Computed values

crystal  system  method  H-H distance (new bond in the first product) [Å]  H-H Mayer bond order (new bond in the first product)  Si-O distance (new bond in the second product) [Å]  Si-O Mayer bond order (new bond in the second product)  Hirshfeld charge on the Si at the reaction site in the second product [e]
the gas-phase reaction CH3CH2OH + SiH(OSiH3)3 → H2 + Si(OSiH3)3(OCH2CH3)  second reactant: a molecular model of a hydride; surface modeled: silica  ωB97X-D3(BJ)  0.76  1.00  1.63  1.22  0.60